DFT results

At the DFT (r2SCAN) level, the (111) surface of MnFeGa2 [P4/mmm] shows a work function Φ of 4.61 eV.

According to DFT (r2SCAN), the (110) surface of Os₂TaZr [Fm-3m] has a work function Φ of 4.40 eV.

At the DFT (r2SCAN) level, the (010) surface of Ni3N [Cmmm] shows a work function Φ of 5.09 eV.

According to r2SCAN+rVV10, the (10-11) surface of BiSe₂ [P-3m1] has a work function Φ of 3.87 eV.